* Cu24MgAl7S32 (space group P-43m): r2SCAN density 3.99 g/cc, signed distance to the hull of all other phases (positive above) 20 meV atom⁻¹, atomisation energy per atom 3.98 eV/atom, DOS at E$_{F}$ 0.74 per eV per atom
* VO$_{2}$ (space group I4/m): r²SCAN+U density 3.82 g/cc, signed distance to the hull of all other phases (positive above) 60 meV atom⁻¹; vs expt.: VO2 (P21/c): density 4.65 g/cm³ (specific gravity)